Simulation summary

Within r²SCAN, RbCs2As [Fm-3m] is found to have an E_f of -0.3 eV/atom.